First-principles data

[r2SCAN+rVV10] orthorhombic MgHgSe2 in Pmn2_1: elastic constant (C44) = 21.6 GPa, elastic constant (C55) = 22.4 GPa, elastic constant (C66) = 7.9 GPa
[r²SCAN] monoclinic CuAgAuZn3 in P2_1/m: unscreened plasma energy of free electrons = 8.25 eV, least unscreened plasma energy over polarisations = 7.87 eV, lowest plasmon = 9.73 eV, plasmonic quality −ε1/ε2 at 633 nm = 1.6, sunlight absorbed by an opaque piece = 18 %, daylight through a 10 nm film = 28 %
[r²SCAN] orthorhombic CaLaIrGa in Amm2: bulk modulus = 61 GPa
[r2SCAN+rVV10] rhombohedral Tl4Pr3DyS8 in R-3m: mean Bader charge (Tl) = 0.61 e, mean Bader charge (Pr) = 1.95 e, mean Bader charge (Dy) = 1.96 e, mean Bader charge (S) = -1.28 e